{"compound": "tetragonal Ta3In", "space_group": "P4/mmm, No. 123", "system": "+0.8% uniaxial strain along [001]", "method": "DFT (PBEsol)", "volume [Å³ per atom]": 18.4}
{"compound": "tetragonal BaMg2AgZn", "space_group": "I4mm, No. 107", "method": "DFT-LDA", "volume [Å³ per atom]": 24.3}